Simulation summary

compound & space group & system & method & result \\
\hline
orthorhombic RuTa (110) surface & No. 65 & t_film = 9.0 Å & HSEsol & mean density of states in a window of roughly ±0.2 eV centred on E_F 0.351 states/eV per atom \\
AsBaGe & - & (11-20) slab, approx. thickness 9 Å, Sb instead of the outermost As & DFT-HSE06 & mean density of states in a window of roughly ±0.2 eV centred on E_F 0.324 states/eV per atom \\
Au3Rh2Y3 & - & (10-10) slab, thickness: approx. 12 Å, indexing: ordered cell, substitution: Ru for outermost Rh & DFT-r2SCAN & mean density of states in a window of roughly ±0.2 eV centred on E_F 0.422 states/eV per atom \\
tetragonal CrTiV2 & No. 123 & - & r²SCAN+rVV10 & mean density of states in a window of roughly ±0.2 eV centred on E_F 1.483 states/eV per atom; average electron speed at the Fermi level 2.957 10⁵ m/s \\
tetragonal Ru5SnTi4 & No. 123 & - & DFT (LDA) & mean density of states in a window of roughly ±0.2 eV centred on E_F 0.224 states/eV per atom \\
alpha-CNb2 (010) surface & No. 62 & t_film = 6.1 Å & DFT-PBEsol & mean density of states in a window of roughly ±0.2 eV centred on E_F 0.842 states/eV per atom \\
trigonal AgIn2Ni2 & No. 156 & - & HSEsol & mean density of states in a window of roughly ±0.2 eV centred on E_F 0.420 states/eV per atom \\
2H-NbTe2 & - & atomically thin sheet, 3 layers thick & r²SCAN+rVV10 & mean density of states in a window of roughly ±0.2 eV centred on E_F 0.934 states/eV per atom \\
hexagonal LaSi3Ta & No. 194 & - & optB88-vdW & mean density of states in a window of roughly ±0.2 eV centred on E_F 0.421 states/eV per atom \\
Pd8Te & I4/mmm & - & DFT-r2SCAN & mean density of states in a window of roughly ±0.2 eV centred on E_F 0.980 states/eV per atom \\
SrZn2 & - & (10-11) slab, approx. thickness 14 Å, Eu instead of the outermost Sr & DFT-r2SCAN & mean density of states in a window of roughly ±0.2 eV centred on E_F 0.790 states/eV per atom; spin polarization near the Fermi level 12.94 %; maximum spin magnetic moment on a single atom 6.982 Bohr magnetons \\
MgNi2In & P63/mmc & - & v2-sregTM & mean density of states in a window of roughly ±0.2 eV centred on E_F 0.612 states/eV per atom \\
tetragonal FeGaNbNi & No. 119 & - & DFT-PBEsol & mean density of states in a window of roughly ±0.2 eV centred on E_F 0.535 states/eV per atom; average electron speed at the Fermi level 1.868 10⁵ m/s; G_VRH 74.35 GPa; E_VRH 200.1 GPa; elastic modulus C11 265.0 GPa; elastic modulus C12 203.5 GPa \\
MgLa2 & P4/mmm & (110) surface, 5.3 Å film & SG4 & mean density of states in a window of roughly ±0.2 eV centred on E_F 1.741 states/eV per atom \\
monoclinic AgBaF6 (010) surface & No. 12 & t_film = 11.5 Å & r²SCAN+D3(BJ) & mean density of states in a window of roughly ±0.2 eV centred on E_F 0.389 states/eV per atom \\
hexagonal Sb2SnTi6 (10-10) surface & No. 189 & t_film = 12.4 Å & r²SCAN+SOC & mean density of states in a window of roughly ±0.2 eV centred on E_F 1.079 states/eV per atom \\
MgAgCu2 & - & (100) film, about 10 Å thick ({110} on the underlying tetragonal axes), with Au for the outermost Ag & SOGGA & mean density of states in a window of roughly ±0.2 eV centred on E_F 0.388 states/eV per atom \\
rhombohedral Mo2W3 (0001) surface & No. 166 & t_film = 13.6 Å & MS-PBEl & mean density of states in a window of roughly ±0.2 eV centred on E_F 0.595 states/eV per atom \\
PdSr2 & - & (001) slab, approx. thickness 10 Å, Ca instead of the outermost Sr & DFT-PBEsol & mean density of states in a window of roughly ±0.2 eV centred on E_F 0.660 states/eV per atom \\
hexagonal Ga3RhSc2 (10-10) surface & No. 194 & t_film = 4.5 Å & optB88-vdW & mean density of states in a window of roughly ±0.2 eV centred on E_F 0.937 states/eV per atom \\
hexagonal GeIrTi (11-20) surface & No. 187 & t_film = 8.5 Å & HSEsol & mean density of states in a window of roughly ±0.2 eV centred on E_F 0.774 states/eV per atom \\
tetragonal Au4Ni (101) surface & No. 87 & t_film = 10.0 Å & DFT-PBEsol & mean density of states in a window of roughly ±0.2 eV centred on E_F 0.592 states/eV per atom \\
tetragonal CoFeNi2Pt4 (100) surface & No. 139 & t_film = 5.7 Å & DFT-PBEsol & mean density of states in a window of roughly ±0.2 eV centred on E_F 1.591 states/eV per atom; spin polarization near the Fermi level -39.70 %; maximum spin magnetic moment on a single atom 3.219 Bohr magnetons \\
tetragonal AsBBaIr2 (100) surface & No. 107 & t_film = 11.9 Å & r²SCAN+SOC & mean density of states in a window of roughly ±0.2 eV centred on E_F 0.365 states/eV per atom \\